Simulation summary

When beta-K2SO4-type barium orthosilicate is calculated with HSE06, the HSE06 Fermi surface complexity factor for electrons is 1, the HSE06 conduction-band effective mass in the light-mass direction is 0.59 m0, the maximum eigenvalue of the electron effective mass tensor at the HSE06 level is 1.01 m0, the smallest HSE06 direct gap between the first and second conduction bands near the band edge is 0.09 eV, the assured Fermi surface complexity factor for electrons from HSE06 is 1 and the assured m*_DOS,e (HSE06) is 0.73 m0.
When alpha-Ga4GeO8 is calculated with HSE06, the HSE06 Fermi surface complexity factor for electrons is 1, the HSE06 conduction-band effective mass in the light-mass direction is 0.27 m0, the maximum eigenvalue of the electron effective mass tensor at the HSE06 level is 0.33 m0, the smallest HSE06 direct gap between the first and second conduction bands near the band edge is 2.79 eV, the assured Fermi surface complexity factor for electrons from HSE06 is 1 and the assured m*_DOS,e (HSE06) is 0.29 m0.
When Ge5Te4Se [I4/mmm] is calculated with HSE06, the HSE06 Fermi surface complexity factor for electrons is 6.2, the HSE06 conduction-band effective mass in the light-mass direction is 0.08 m0, the maximum eigenvalue of the electron effective mass tensor at the HSE06 level is 0.22 m0, the smallest HSE06 direct gap between the first and second conduction bands near the band edge is 0.05 eV, the assured Fermi surface complexity factor for electrons from HSE06 is 6.2 and the assured m*_DOS,e (HSE06) is 0.48 m0.
When BaSiS3 [P21/c] is calculated with HSE06, the HSE06 Fermi surface complexity factor for electrons is 4, the HSE06 conduction-band effective mass in the light-mass direction is 0.57 m0, the maximum eigenvalue of the electron effective mass tensor at the HSE06 level is 1.75 m0, the smallest HSE06 direct gap between the first and second conduction bands near the band edge is 0.01 eV, the assured Fermi surface complexity factor for electrons from HSE06 is 4 and the assured m*_DOS,e (HSE06) is 2.32 m0.
We ran HSE06 on Zn3BeSe4 [P-43m] and found that its HSE06 Fermi surface complexity factor for electrons is 1, its HSE06 conduction-band effective mass in the light-mass direction is 0.17 m0, its maximum eigenvalue of the electron effective mass tensor at the HSE06 level is 0.17 m0, its smallest HSE06 direct gap between the first and second conduction bands near the band edge is 0.73 eV, its assured Fermi surface complexity factor for electrons from HSE06 is 1 and its assured m*_DOS,e (HSE06) is 0.16 m0.
When Ge3Te2Se [P3m1] is calculated with HSE06, the HSE06 Fermi surface complexity factor for electrons is 6.1, the HSE06 conduction-band effective mass in the light-mass direction is 0.11 m0, the maximum eigenvalue of the electron effective mass tensor at the HSE06 level is 0.30 m0, the smallest HSE06 direct gap between the first and second conduction bands near the band edge is 0.26 eV, the assured Fermi surface complexity factor for electrons from HSE06 is 6.1 and the assured m*_DOS,e (HSE06) is 0.63 m0.
We ran HSE06 on ZnGaPS [R3m] and found that its HSE06 Fermi surface complexity factor for electrons is 3.2, its HSE06 conduction-band effective mass in the light-mass direction is 0.27 m0, its maximum eigenvalue of the electron effective mass tensor at the HSE06 level is 0.46 m0, its smallest HSE06 direct gap between the first and second conduction bands near the band edge is 0.21 eV, its assured Fermi surface complexity factor for electrons from HSE06 is 3.2 and its assured m*_DOS,e (HSE06) is 0.81 m0.
When chalcopyrite zinc germanium arsenide is calculated with HSE06, the HSE06 Fermi surface complexity factor for electrons is 0.9, the HSE06 conduction-band effective mass in the light-mass direction is 0.06 m0, the maximum eigenvalue of the electron effective mass tensor at the HSE06 level is 0.06 m0, the smallest HSE06 direct gap between the first and second conduction bands near the band edge is 0.68 eV, the assured Fermi surface complexity factor for electrons from HSE06 is 0.9 and the assured m*_DOS,e (HSE06) is 0.06 m0.